Task: estimate the PET-OMat-S (machine-learned potential) result for MgAl2Te4 (P-42m) (remark: without LO-TO splitting).
Answer: highest optical phonon frequency at Γ 349 cm-1

Task: estimate the DFT (PBEsol) result for PdAl (Pmmn) (remark: without LO-TO splitting).
Answer: highest optical phonon frequency at Γ 311 cm-1